Simulation summary

RbYS2 (R-3m)
functional: r2SCAN meta-GGA
remark: without LO-TO splitting
top zone-centre optical mode: 273 cm^-1

tetragonal ClLaO
functional: r²SCAN+D4
remark: without LO-TO splitting
top zone-centre optical mode: 466 cm^-1

hexagonal BaI<sub>2</sub>
functional: r2SCAN meta-GGA
remark: without LO-TO splitting
top zone-centre optical mode: 104 cm^-1

Li<sub>3</sub>NbO<sub>4</sub> (Pmn2<sub>1</sub>, orthorhombic)
functional: DFT (PBEsol)
remark: without LO-TO splitting
top zone-centre optical mode: 814 cm^-1

Ti(SCN)2S (P1)
functional: r²SCAN+rVV10
remark: without LO-TO splitting
top zone-centre optical mode: 2098 cm^-1

ScPO4 (Cmcm)
functional: r2SCAN meta-GGA
remark: without LO-TO splitting
top zone-centre optical mode: 1172 cm^-1

Cl<sub>6</sub>Li<sub>2</sub>Ti (C2/m, monoclinic)
functional: r²SCAN+rVV10
remark: without LO-TO splitting
top zone-centre optical mode: 387 cm^-1

SrPb2F6 (Immm)
functional: HSE06 hybrid DFT
remark: without LO-TO splitting
top zone-centre optical mode: 320 cm^-1

OsSSi (Pmn2<sub>1</sub>, orthorhombic)
functional: r2SCAN meta-GGA
remark: without LO-TO splitting
top zone-centre optical mode: 513 cm^-1

Na2Pb2O3 (I213)
functional: r2SCAN meta-GGA
remark: without LO-TO splitting
top zone-centre optical mode: 546 cm^-1

HgS<sub>3</sub>Zn<sub>2</sub> (Cmc2<sub>1</sub>, orthorhombic)
functional: r²SCAN+rVV10
remark: without LO-TO splitting
top zone-centre optical mode: 336 cm^-1

As<sub>2</sub>SeTe<sub>2</sub> (R-3m, rhombohedral)
functional: r²SCAN+D4
remark: without LO-TO splitting
top zone-centre optical mode: 224 cm^-1